Simulation summary

According to PBEsol on r²SCAN+rVV10 geometries, a vacant O site at the 180° domain wall lying in the (100) plane of the polar o-phase (Pca2₁) of ZrO2 (with the tetragonal pattern reversed and the polar layers in register, charge +2, defect at (0.25, 0.75, 0.25) of the non-polar parent's cell, 3-fold O site, one defect per 51 Å² of wall, wall moving with oxygen crossing the cation plane) (remark: not checked against measurements) has a barrier for the same area of wall without the defect of 0.086 eV.
At the PBEsol on r²SCAN+rVV10 geometries level, 180° domain wall on (010) in ferroelectric orthorhombic Pca2_1 Hf0.5Zr0.5O2 with Sr substituted for Hf at the wall (same tetragonal pattern in both domains, no polar-layer offset, cation species alternating by plane along [001], defect charge -2, site (0, 0, 0) of the nonpolar parent cell, wall area per defect 53 Å², wall moving by the shift-inside path (O stays within its cation tetrahedron)) (remark: not checked against measurements) shows a barrier for the same area of wall without the defect of 0.127 eV.
At the r²SCAN+rVV10 level, a vacancy of Li at the 180° domain wall on (11-20) in R3c LiTaO3 (the Y wall, charge -1, defect at (0.25, 0.25, 0.25) of the non-polar parent's rhombohedral cell, one defect per 81 Å² of wall) (remark: not checked against measurements) shows a barrier for the same area of wall without the defect of 0.130 eV.
According to HSE06 on r²SCAN+rVV10 geometries, N in place of O at the 180° domain wall on (010) in polar orthorhombic (Pca21) Hf0.5Zr0.5O2 (with the tetragonal pattern reversed and the polar layers in register, which is locally Pbca, cations ordered in planes that alternate along c, charge -1, defect at (0.25, 0.75, 0.25) of the non-polar parent's cell, 3-fold O site, one defect per 53 Å² of wall, wall moving with oxygen crossing the cation plane) (remark: not checked against measurements) has a barrier for the same area of wall without the defect of 0.849 eV.